Compound	Space group	System	Theory	Volume [Å³ per atom]
Ga4Al3PAs6	R3m	+3% [0001] uniaxial strain	HSE06	23
SrMgCu2Ga2	P-3m1	-	optB88-vdW	20
Cd2SeTe	I-42d	-	SevenNet-0 (machine-learned potential)	33
MgZnHgO3	P2/m	-	WC	12